Simulation summary

ordered Ge0.25Si0.75 (P-6m2) / GFN1-xTB (tight binding) / frequency of the lowest Γ-point optical mode (negative values denote imaginary frequencies) 61.56 1/cm
TiGeO4 (Cmmm) / r2SCAN / frequency of the lowest Γ-point optical mode (negative values denote imaginary frequencies) 119.4 1/cm
AlNbO4 (Cmmm), biaxially strained by +1% in the (001) plane / PBE / frequency of the lowest Γ-point optical mode (negative values denote imaginary frequencies) -89.55 1/cm / mean electronic dielectric constant ε_∞ 5.176 / directionally averaged long-wavelength refractive index 2.275
Sc2GaAlN4 (P4/mmm) / PET-OMat-S+D3(BJ) (machine-learned potential) / frequency of the lowest Γ-point optical mode (negative values denote imaginary frequencies) 116.1 1/cm